Computed values

formula	case	method	remark	energy of molecular adsorption, with negative values meaning bound [eV]
amorphous SiO₂ with 4.1 OH/nm²	Mo(C6H6)2 adsorbed on a full inhibitor layer of bis(dimethylamino)dimethylsilane (bound by SiMe2(NMe2)2 + H* → SiC4H12N* + C2H7N; 2.1 per nm²), in-plane cell area 1.45 nm²	rev-vdW-DF2//r2SCAN+rVV10	not checked against measurements; a structure isn't fully relaxed; one patch of a glass that a learned potential made; the slab has a lower form	-0.68